According to HSE06, cubic molybdenum arsenide (MoAs₂) (Pa3̄) (remark: doubtful: it includes the strain energy of another functional's geometry) has an enthalpy of formation of 0.21 eV atom⁻¹.
At the r2SCAN level, NaScSSe (P3m1) shows an enthalpy of formation of -1.86 eV atom⁻¹.